Computed values

HSE06-D3(BJ)//r²SCAN+rVV10 run on α-cristobalite SiO₂(101) with a single-silanol density of 4.9 nm⁻², reaction O-AlH2(NMe3)* + NH3 → O-AlH(NH2)(NMe3)* + H2 (co-reactant's ligand exchange; following O-H* + AlH3(NMe3) → O-AlH2(NMe3)* + H2; the grafted Al is bonded to one O of the surface), 1.63 nm² supercell (remark: r2SCAN+rVV10 missed its lab check on barriers; a barrierless path may exist) finished: intrinsic activation energy (adsorbed state to transition state) = 0.50 eV, transition-state energy relative to the separated reactants = -0.11 eV, reverse barrier height measured from the adsorbed product state = 0.84 eV